Simulation summary

Compound	Space group	Case	Functional	Remark	Antisite defect fraction xAS(1000 K) from a DFT-scaled MLFF cluster expansion [%]	Energy of ordering from an MLFF-trained cluster expansion scaled to density functional theory [meV/atom]
Ge5Si	No. 55	pair: Ge Si	PET-MAD, in a cluster expansion on structures that the potential relaxed and DFT didn't	not scaled to DFT	81.3	2
O6Pt2Ti	No. 136	pair: Pt Ti	PET-MAD, in a cluster expansion on structures that the potential relaxed and DFT didn't	not scaled to DFT	66.7	5
BaLaO13Si3Y3	No. 4	pair: La Y	PET-MAD, in a cluster expansion on structures that the potential relaxed and DFT didn't	not scaled to DFT	72.8	1